Simulation summary

DFT (LDA) run on ordered Si₀.₅Sn₀.₅ (space group Cm) finished: volume per atom = 28.0 A^3/atom
DFT-PBEsol run on GaCr₃C₂ (space group P6₃/mmc) finished: volume per atom = 10.0 A^3/atom